At the RPBE//r2SCAN+rVV10 level, initially unpassivated palladium (111) surface with oxygen adsorbed to an areal density of 11.4 atoms/nm² (0.79 nm² surface cell) (remark: a rebuilt layer, which a real surface needn't reach; its electronic state is in doubt; r2SCAN+rVV10 missed its lab check on level shifts; r2SCAN+rVV10's magnetism here may be an artefact) shows a Φ of 5.96 eV and a Φ(modified) − Φ(unmodified) of 0.93 eV.

According to r2SCAN, a pair of substitutional manganese (replacing cobalt) and interstitial oxygen atoms in cobalt (Fm$\bar{3}$m, cubic) (108 atoms in the defect-free supercell) has a pair separation r(Mn–O) for the most stable structure identified of 1.94 angstrom.

At the r2SCAN+rVV10//rev-vdW-DF2 level, the elementary reaction Rh(acac)3(ads) → Rh(acac)2(ads) + acac(ads) on the Rh(100) surface (acac: acetylacetonate) (remark: the same calculation in rev-vdW-DF2 missed its lab check; DFT didn't follow the whole path) shows an activation energy from the adsorbed reactant of 0.64 eV and an apparent activation energy relative to the gas-phase reactant of -3.07 eV.

According to r2SCAN with half a core hole, an O atom (neighbours Ga at 1.82 Å (which has 4 O), In at 2.05 Å (5 O), In at 2.15 Å (6 O); 1.91 Å from the defect) at an O vacancy (charge +2; the missing O was bonded to 2 In, 1 Ga and 1 Zn; nearest metals In at 2.3 Å, In at 2.6 Å, Zn at 2.7 Å, Ga at 2.7 Å and In at 3.4 Å) in amorphous mixed oxide of indium, gallium and zinc in the atomic proportions 2:3:1 (broadening of 1 eV, energy axis shifted so the ZnO peak matches experiment) (remark: such values missed their lab check; a learned potential made the glass) has a rising-edge energy at 0.25 Mb in the O K-edge absorption spectrum of 531.72 eV, a center of gravity of the O K-edge absorption from 528 to 548 eV of 538.81 eV, an O K-edge XAS peak position (1st of 4 peaks) of 533.5 eV, an O K-edge XAS peak position (peak 2 of 4) of 535.4 eV, a photon energy at the 3rd of 4 O K-edge absorption maxima of 538.4 eV and an E$_{peak}$ (O K-edge XAS, peak 4 of 4) of 539.9 eV.

According to r2SCAN+rVV10, the band of the symmetric Mo-O stretch of O bonded to Mo (one mode per cell) at the reacting site after the step O-H* + MoO2Cl2 → O-MoO2Cl* + HCl on AlN(10$\bar{1}$0) with 1 ML OH atop surface Al and 1 ML H atop surface N (one per site) (cell area 0.9 nm²) (remark: not checked against measurements; the product may have lower forms) has an out-of-plane IR intensity per cell of 0.1 km/mol.

At the r2SCAN level, a Ga atom (with a share of the trapped electrons; neighbours O at 1.88, 1.88 and 1.89 Å; nearest metal Ga at 2.39 Å; 1.35 Å from the defect) at an O vacancy (charge 0; the missing O was bonded to 3 Ga; nearest metals Ga at 1.4 Å, Ga at 1.9 Å, Ga at 2.7 Å, Zn at 3.2 Å and Ga at 3.5 Å) in amorphous Ga-Zn oxide (Ga:Zn = 2:1) (remark: such values missed their lab check; a learned potential made the glass) shows a ⁷¹Ga quadrupole coupling constant (C_Q) of -19.3 MHz and an electric field gradient asymmetry parameter of 0.42.

According to r2SCAN, zirconium nitride (Fm$\bar{3}$m, cubic) ((111) biaxial tension, equal in-plane strains, zero out-of-plane normal stress) (remark: past the first instability in r2SCAN) has an average in-plane true stress at 12% biaxial strain of 40.6 GPa, an average in-plane true stress at 14% biaxial strain of 44.0 GPa, an average in-plane true stress at 16% biaxial strain of 46.3 GPa, an average in-plane true stress at 17.2% biaxial strain of 46.8 GPa, an average in-plane true stress at 18% biaxial strain of 46.8 GPa and an average in-plane true stress at 19% biaxial strain of 45.3 GPa.

At the r2SCAN+rVV10 level, the band of the antisymmetric Ta-N stretch of NH bonded to three Ta (mixed with the skeletal bend at NH bonded to three Ta; the higher in wavenumber of 2 such; 7 modes per cell) on θ-TaN(0001), with a full layer of NH in the places of the next N (0.9 nm² cell) (remark: not checked against measurements; an idealized termination) shows an out-of-plane IR intensity per cell of 0.0 km/mol.

According to harmonic transition-state theory on optB88-vdW//rev-vdW-DF2, the reaction Mo(CH2CHCH2)Cp(CO)2* → Mo(CH2CHCH2)Cp(CO)* + CO* on Mo(110) precovered with 4.6 O per nm² (1.75 nm² cell) (remark: the same calculation in rev-vdW-DF2 missed its lab check on clean surfaces' barriers; may be too fast, as any rise to the separated fragments isn't counted) has a log10 k$_f$(200 °C) in s⁻¹ of 8.9, a log10 k$_f$(300 °C) in s⁻¹ of 9.6 and a log10 k$_f$(400 °C) in s⁻¹ of 10.1.

At the r2SCAN+rVV10 level, tBuNH2 adsorbed on bare monoclinic ZrO2(-111) (coverage 0.75 per nm², intact) shows a net charge of the adsorbed species by Bader partitioning of 0.07 e and a shift in the local vacuum level above the surface upon adsorption of -0.74 eV.

According to DD-r2SCAN, P on Si's site next to P on Si's site in alpha-quartz SiO2 (P3221) (net spin 1 μB at charge +1 and 0 μB at charge 0) (remark: one charge is never the lowest (negative U)) has a (0/1+) CTL above the VBM of 5.47 eV and a (0/1+) CTL below the CBM of 5.11 eV.

At the r2SCAN+rVV10 level, the band of the rock of SiH2 bonded to Cl and Si (mixed with the motion of the slab's own bonds; one mode per cell) at the reacting site after the step SiH2Cl2(g) → SiH2Cl* + Cl* (at the two atoms of one dimer (bare Si and bare Si)) on otherwise H-passivated Si(001)-(2×1) surface (cell area 2.4 nm²) (remark: not checked against measurements; the product may have lower forms) shows an out-of-plane IR intensity per cell of 0.6 km/mol.

According to r2SCAN ΔSCF on r2SCAN+rVV10 geometries, a C atom (in C9H17N2Zr; bonded to 3 H and N; one of 3 alike) of the adsorbed product of the step O-H* + ZrCp(NMe2)3 → O-Zr(C5H5)(NMe2)2* + HNMe2 on hydroxylated m-HfO$_2$(001) at a bridging OH coverage of 7.6 nm⁻² (surface concentration Γ = 0.95 nm⁻²) (remark: its lab check passed, but had no case like this; the product may have lower forms) has an E$_B$(C 1s) (adsorbate-free surface E$_{vac}$ = 0, calibrated to one experimental line) of 290.19 eV.

At the LDA on PBEsol geometries level, a random distribution of F on the Ir sublattice of IrAl (Pm$\bar{3}$m, cubic) (c = 6.1/100 per lattice site, or 12% relative to Ir sites only) (remark: many defects may have changed form on relaxing; not fully relaxed) shows a Fermi-level DOS per atom of 0.18 states/(eV atom).

According to ωB97M-V/SMD//B3LYP-D4, the aqueous SiH$_2$F-SiH$_3$ + H2O reaction assisted by H$_3$PO$_4$ (Si–Si cleavage in a cluster model of silicon) (microsolvated by 3 extra waters, 1 mol/L etchant, associative route) (remark: this method missed its lab check) has a Gibbs free energy of association of the separated reactants into the reactant complex at 25 °C of 24.9 kJ mol⁻¹, a free energy of TS1 (Si–O formation with H transfer) relative to the isolated reactants at 25 °C of 92.8 kJ mol⁻¹, a Gibbs free energy of the first intermediate (adduct) relative to the separated reactants at 25 °C of 67.9 kJ mol⁻¹, a relative Gibbs energy ΔG of INT2 (bond cleaved, incoming group bound to the central atom, 25 °C, separated reactants as zero) of 94.1 kJ mol⁻¹ and a Gibbs free energy change from the separated reactants to the product complex at 25 °C of -87.9 kJ mol⁻¹.

According to r2SCAN, an O atom (neighbours Ga at 1.84 Å (which has 5 O), Zn at 1.88 Å (4 O), Zn at 1.94 Å (4 O); 2.76 Å from the defect) at an O vacancy holding one H (charge +1; as H on metal; the missing O was bonded to 1 In, 1 Ga and 1 Zn; nearest metals Zn at 1.9 Å, In at 2.2 Å, In at 3.0 Å, Zn at 3.1 Å and Zn at 3.1 Å) in amorphous mixed oxide of indium, gallium and zinc in the atomic proportions 2:1:3 (remark: such values missed their lab check; a learned potential made the glass; includes a lasting rearrangement of the glass) has a C_Q (e²qQ/h) of ¹⁷O of 2.43 MHz and an electric field gradient asymmetry parameter of 0.28.

According to r2SCAN on HSE06 geometries, Mg on Ga's site next to Mn on Ga's site in wurtzite GaN (P63mc) (charge -1, spin 2, about Cs symmetry, nucleus: N with 1 Mn at 1.89 Å, 2 Ga at 1.92 Å and 1 Mg at 2.09 Å, 1.89 Å from the atom with the most spin) has a quadrupolar coupling constant C$_Q$ for nitrogen-14 of -1.53 MHz and a Voronoi spin population of the atom of -0.037 electrons.

According to r2SCAN+rVV10, an NbOI2-type monolayer of TiOCl2 (in a form with no polar shift, on its own relaxed lattice) (remark: not checked against measurements) has an E − E$_{polar}$ of 116.01 meV per 8-atom cell.

According to ωB97M-V/C-PCM//B3LYP-D4, the aqueous Si(OH)$_2$F-OSiH$_3$ + H$_3$PO$_4$ + H$_3$O⁺ reaction (Si–O cleavage, SiO$_2$ cluster model) (microsolvated by 3 additional H2O, c(preassociated etchant) = 1 mol/L, associative path) (remark: this method missed its lab check) has a Gibbs energy of activation at 25 °C taken as the largest increase from the reactants or any preceding minimum of 79.5 kJ mol⁻¹ and a log10 k (Eyring, per bond, k in s⁻¹, 25 °C, 1 M preassociated etchant) of -1.1.

According to r2SCAN ΔSCF on r2SCAN+rVV10 geometries, a Cl atom (bonded to Cl) of intact adsorbed Cl2 on am-Al$_2$O$_3$ with a surface F concentration of 7.2 at./nm² (surface concentration Γ = 0.90 nm⁻²) (remark: not checked against measurements; one small patch, and a learned potential made the glass; the surface is metastable, as it has a lower form; less sure, as electrons probably drifted into a level that the hole pulls down) has a Cl 2p3/2 core-level shift (CLS) from Cl bonded to Cl in the free Cl$_2$ molecule of -0.63 eV and a final-state term of the Cl 2p3/2 CLS (ref. Cl bound to Cl in gas-phase Cl$_2$) of -1.46 eV.

According to DD-PBE0 on HSE06 geometries, a defect pair of an O-on-C substitution and a Sc-on-Si substitution in 4H-silicon carbide (P6$_3$mc, hexagonal) (4H polytype, charge 0, spin 1/2, on the hexagonal site of C and the quasi-cubic site of Si, about C1 symmetry, nucleus: Si with 3 C at 1.86 to 1.87 Å, with the most spin) has a Voronoi spin population of the atom of 0.426 electrons.

According to ωB97M-V/SMD//B3LYP-D4, the third transition state in the aqueous cleavage of the Si-Si bond of SiF3-SiH2CH3 (a cluster model of carbon-doped silicon) by F⁻ (3 further explicit waters, etchant at 1 mol/L, associative path; at this point: Si-Si breaks and H transfer) has a Si(central)–Si(leaving) Wiberg index of 0.25, a partial charge on the central Si from IAO population analysis of 1.96 e and a leaving Si atom charge (IAO) of 0.28 e.

At the HSE06 level, a Hg-on-Sn substitution in rutile tin dioxide (P4$_2$/mnm, tetragonal) (overall spin moment 1 μB when the defect charge is -1, 0 μB when it is -2) (remark: such energies were too low in their lab check) shows a vertical electron photoionization energy of the defect in charge state -2 of 1.45 eV and a photon energy of vertical emission on hole capture at charge -2, if radiative of 1.41 eV.

According to PBE0-D3(BJ)/SMD//B3LYP-D4, Si–N bond cleavage in SiF$_3$-N(CH$_3$)SiH$_3$ (a cluster model of SiCN) by H$_3$PO$_4$ in aqueous solution (microsolvated by 3 extra waters, 1 mol/L etchant, associative route) (remark: this method missed its lab check) has a Gibbs free energy of association of the separated reactants into the reactant complex at 25 °C of 29.8 kJ mol⁻¹, a ΔG of TS1 for Si-O bond formation at 25 °C with respect to the separate reactants of 38.9 kJ mol⁻¹, a Gibbs free energy of the first intermediate (adduct) relative to the separated reactants at 25 °C of 17.0 kJ mol⁻¹, a ΔG of TS2 vs. separated reactants (H transfer, 25 °C) of 27.0 kJ mol⁻¹, a relative Gibbs energy of the adduct INT2 (25 °C, separated reactants as zero) of -15.3 kJ mol⁻¹ and a Gibbs energy ΔG of transition state 3 (silicon–oxygen bond formation) at 25 °C with respect to the reactants at infinite separation of 14.7 kJ mol⁻¹.